{"formula": "hexagonal MoS₄W", "sg": "P6̄m2", "case": "sulfur vacancy (VS), 2g site at (0, 0, 0.38)", "xc": "HSE06", "acceptor level (0/1-) above E_v [eV]": 0.91, "acceptor level (0/1-) below E_c [eV]": 0.45}
{"formula": "smithsonite (zinc(II) carbonate)", "case": "substitutional sulfur impurity at the oxygen site (SO)", "xc": "HSE06", "donor level (1+/0) above E_v [eV]": 1.04, "donor level (1+/0) below E_c [eV]": 4.78}
{"formula": "orthorhombic Cd₄STe₃", "sg": "Pmm2", "case": "substitutional indium impurity at the cadmium site (InCd), 1a (0, 0, 0)", "xc": "r2SCAN+rVV10 with HSE06 band edges", "donor level (1+/0) above E_v [eV]": 1.33, "donor level (1+/0) below E_c [eV]": 0.02}
{"formula": "rhombohedral Al₂B₂BaO₇", "sg": "R32", "case": "substitutional nitrogen impurity at the oxygen site (NO), on the 18f position with (x, y, z) = (0.03, 0.57, 0.93)", "xc": "DD-RSH-CAM", "donor level (1+/0) above E_v [eV]": 2.97, "donor level (1+/0) below E_c [eV]": 6.28, "acceptor level (0/1-) above E_v [eV]": 5.38, "acceptor level (0/1-) below E_c [eV]": 3.87}
{"formula": "orthorhombic IrPTe", "sg": "Pbca", "case": "substitutional oxygen impurity at the phosphorus site (OP)", "xc": "HSE06", "donor level (1+/0) above E_v [eV]": 1.04, "donor level (1+/0) below E_c [eV]": 0.48, "acceptor level (0/1-) above E_v [eV]": 1.17, "acceptor level (0/1-) below E_c [eV]": 0.36}
{"formula": "SrMg2S3", "sg": "P-3m1", "case": "F on S's site, site 2d at 1/3 2/3 0.8", "xc": "r2SCAN with HSE06 band edges", "donor level (1+/0) above E_v [eV]": 3.50, "donor level (1+/0) below E_c [eV]": 0.03}
{"formula": "monoclinic BaCuP₃Si₂", "sg": "P2₁/m", "case": "substitutional oxygen impurity at the phosphorus site (OP), Wyckoff position 4f (0.38, 0.55, 0.25)", "xc": "HSE06", "transition level (1+/1-) above E_v [eV]": 0.84, "transition level (1+/1-) below E_c [eV]": 0.29}
{"formula": "beta-Ga2O3", "sg": "C2/m", "case": "C on O's site next to N on O's site", "xc": "r2SCAN", "transition level (3+/1+) above E_v [eV]": 1.49, "transition level (1+/1-) above E_v [eV]": 1.84}
{"formula": "Aurivillius-phase Bi₂O₉W₂", "sg": "Pbcn", "case": "substitutional cobalt impurity at the tungsten site (CoW)", "xc": "r2SCAN with HSE06 band edges", "remark": "further charges may be stable", "double donor level (2+/1+) above E_v [eV]": 1.05, "double donor level (2+/1+) below E_c [eV]": 2.51, "transition level (1+/2-) above E_v [eV]": 1.17, "transition level (1+/2-) below E_c [eV]": 2.40, "triple acceptor level (2-/3-) above E_v [eV]": 1.62, "triple acceptor level (2-/3-) below E_c [eV]": 1.94}
{"formula": "monoclinic indium gallium zinc oxide (InGaZnO₄)", "sg": "P2/m", "case": "substitutional magnesium impurity at the zinc site paired with an interstitial fluorine atom (Mg(Zn)–Fᵢ), compositionally ordered alloy", "xc": "HSE06", "remark": "Mg_Zn–F_i(+1) can rearrange into a lower defect; Mg_Zn–F_i can rearrange into a lower defect; the host may rearrange around Mg_Zn–F_i(+1)", "double donor level (2+/1+) above E_v [eV]": 0.03, "double donor level (2+/1+) below E_c [eV]": 2.96, "donor level (1+/0) above E_v [eV]": 0.41, "donor level (1+/0) below E_c [eV]": 2.58}
{"formula": "burpalite (CaF₂Na₂O₇Si₂Zr)", "case": "substitutional lithium impurity at the calcium site (LiCa)", "xc": "HSE06", "remark": "further charges may be stable", "acceptor level (0/1-) above E_v [eV]": 1.09, "acceptor level (0/1-) below E_c [eV]": 5.64}
{"formula": "cubic pyrochlore yttrium digermanate", "case": "interstitial hydrogen atom (Hᵢ)", "xc": "HSE06", "transition level (1+/1-) above E_v [eV]": 4.22, "transition level (1+/1-) below E_c [eV]": 0.96}